Calculated properties

- YCuGa (P-6m2): r²SCAN DOS at E_F 0.50 per eV per atom
- LaIr2Zn9 (I41/amd): r²SCAN DOS at E_F 0.41 per eV per atom
- triclinic Fe2Co5 (P-1, triclinic): r²SCAN DOS at E_F 0.77 per eV per atom
- cubic ZrVCo4 (F-43m, cubic): r²SCAN DOS at E_F 0.87 per eV per atom
- tetragonal Ti2Ga3 (P4/m, tetragonal): r²SCAN DOS at E_F 0.52 per eV per atom
- NiAs-type CrSe: r²SCAN DOS at E_F 0.32 per eV per atom
- orthorhombic LaY2Sb3 (Immm, orthorhombic): r2SCAN+rVV10 DOS at E_F 0.10 per eV per atom
- orthorhombic Ca3Ag2In9 (Immm, orthorhombic): r²SCAN DOS at E_F 0.23 per eV per atom
- rhombohedral Y3ScIr8 (R3m, rhombohedral): r²SCAN DOS at E_F 0.54 per eV per atom
- tetragonal Hf4Ru3Ir (I4/mmm, tetragonal): r²SCAN DOS at E_F 0.42 per eV per atom
- orthorhombic CaPdGa2 (Cmcm, orthorhombic): r²SCAN DOS at E_F 0.41 per eV per atom
- ScZr3Rh12 (P4/mmm): r²SCAN DOS at E_F 0.87 per eV per atom
- monoclinic NiNTe (P2_1/c, monoclinic): r2SCAN+rVV10 DOS at E_F 0.46 per eV per atom
- Sr3Mg9Zn2 (Immm): r²SCAN DOS at E_F 0.55 per eV per atom
- trigonal LiAcIr2Ga2 (P-3m1, trigonal): r²SCAN DOS at E_F 0.33 per eV per atom
- monoclinic TaVS (P2_1/c, monoclinic): r²SCAN DOS at E_F 0.51 per eV per atom